r²SCAN, against HSE06's band edges gives Cu on Cd's site in Cd4OS3 (Pmn21) a defect's donor level, below the conduction-band bottom of 1.25 eV, a defect's acceptor level, above the valence-band top of 1.43 eV and a defect's deepest level, from the nearer band edge of 0.52 eV. a hydrogen-like model (on r²SCAN's band mass) gives a Ga interstitial defect (Ga_i) in ordered Sn0.25Ge0.5Si0.25 (I-42d) (remark: a hydrogen-like estimate) a defect's donor level, below the conduction-band bottom of 0.01 eV and a defect's deepest level, from the nearer band edge of 0.01 eV. a hydrogen-like model (on r²SCAN+rVV10's band mass) gives a Zn interstitial defect (Zn_i) in MgHg2CdTe4 (I-42m) (remark: a hydrogen-like estimate) a defect's donor level, below the conduction-band bottom of 0.01 eV and a defect's deepest level, from the nearer band edge of 0.02 eV. r²SCAN, against HSE06's band edges predicts that Cu on the Mg site (Cu_Mg) in MgBeSn2P4 (I-4) has a defect's donor level, below the conduction-band bottom of 1.71 eV, a defect's acceptor level, above the valence-band top of 0.57 eV, a defect's deepest level, from the nearer band edge of 0.57 eV, a peak of the defect's emission of 1.17 eV and a defect's classical barrier to capture of 2.62 eV. r²SCAN, against HSE06's band edges gives a S interstitial defect (S_i) in tetragonal rutile tin dioxide a defect's donor level, below the conduction-band bottom of 0.35 eV and a defect's deepest level, from the nearer band edge of 1.11 eV. r²SCAN, against HSE06's band edges gives interstitial Se (Se_i) in AgCuHgSiSe4 (I-4) a defect's donor level, below the conduction-band bottom of 0.65 eV and a defect's deepest level, from the nearer band edge of 0.20 eV. r²SCAN, against HSE06's band edges gives As on the Si site (As_Si) in β-silicon triboride a defect's donor level, below the conduction-band bottom of 0.22 eV and a defect's deepest level, from the nearer band edge of 0.22 eV. a hydrogen-like model (on r²SCAN+rVV10's band mass) predicts that a Cu interstitial defect (Cu_i) in MgSnAsP (I212121) (remark: a hydrogen-like estimate) has a defect's donor level, below the conduction-band bottom of 0.02 eV and a defect's deepest level, from the nearer band edge of 0.02 eV. r²SCAN, against HSE06's band edges gives interstitial Ni in ilmenite-type ZnTiO3 (R-3) a defect's donor level, below the conduction-band bottom of 1.05 eV and a defect's deepest level, from the nearer band edge of 1.41 eV. a hydrogen-like model (on r²SCAN's band mass) gives a Cu interstitial defect (Cu_i) in ordered Sn0.5Ge0.5O2 (Cmmm) (remark: a hydrogen-like estimate) a defect's donor level, below the conduction-band bottom of 0.02 eV. r²SCAN, against HSE06's band edges gives a Rh interstitial defect (Rh_i) in ordered Ge0.125Si0.875 (P-43m) a defect's donor level, below the conduction-band bottom of 0.70 eV, a defect's acceptor level, above the valence-band top of 0.53 eV and a defect's deepest level, from the nearer band edge of 0.43 eV. a hydrogen-like model (on r²SCAN+rVV10's band mass) predicts that a Li interstitial defect (Li_i) in ordered InSb0.5As0.5 (P-4m2) (remark: a hydrogen-like estimate) has a defect's donor level, below the conduction-band bottom of 0.00 eV and a defect's deepest level, from the nearer band edge of 0.00 eV. a hydrogen-like model (on r²SCAN+rVV10's band mass) predicts that a Zn interstitial defect (Zn_i) in Cd2Sn2Sb3As (C2) (remark: a hydrogen-like estimate) has a defect's donor level, below the conduction-band bottom of 0.00 eV and a defect's deepest level, from the nearer band edge of 0.01 eV. r²SCAN, against HSE06's band edges gives a H interstitial defect (H_i) in hafnium oxide (HfO2) (Pca21) a defect's donor level, below the conduction-band bottom of 2.18 eV, a defect's acceptor level, above the valence-band top of 3.90 eV, a defect's deepest level, from the nearer band edge of 2.18 eV and a formation energy of interstitial H⁺ at the valence-band top, from H2 gas of -1.76 eV. r²SCAN, against HSE06's band edges predicts that interstitial O in MgZnS2 (P-4m2) has a defect's donor level, below the conduction-band bottom of 3.24 eV, a defect's acceptor level, above the valence-band top of 2.50 eV and a defect's deepest level, from the nearer band edge of 1.31 eV. r²SCAN+rVV10, against HSE06's band edges predicts that Ba on the In site (Ba_In) in InGa2As3 (Cc) has a defect's donor level, below the conduction-band bottom of 0.73 eV, a defect's acceptor level, above the valence-band top of 0.29 eV and a defect's deepest level, from the nearer band edge of 0.29 eV.